Calculated properties

1. Na₂LaBiSe₃S (space group Pm): LDA (remark: doubtful: it includes the strain energy of another functional's geometry) ΔE_mix vs. P2/m Na₂LaBiS₄ and P2/m Na₂LaBiSe₄ 9.290 meV/atom